Calculated properties

r2SCAN meta-GGA run on Cd4Ta3SbO14 [No. 166] finished: ΔEf = -2.27 eV/atom
r2SCAN meta-GGA run on Sr2Sc2GeO3 [No. 129] finished: ΔEf = -2.51 eV/atom
r2SCAN meta-GGA run on Co5Ir2 [C2/m] finished: ΔEf = 0.04 eV/atom
r2SCAN meta-GGA run on Ta7PtB8 [No. 59] finished: ΔEf = -0.84 eV/atom
HSE06 hybrid DFT run on ordered Na3Sb0.5P0.5 [No. 141] finished: ΔEf = -0.41 eV/atom
r2SCAN meta-GGA run on ZrTi5N5 [No. 1] finished: ΔEf = -1.81 eV/atom
r2SCAN meta-GGA run on Ti3Cr2Ge3 [No. 193] finished: ΔEf = -0.47 eV/atom
r2SCAN meta-GGA run on LuHfO3Br [No. 14] finished: ΔEf = -3.44 eV/atom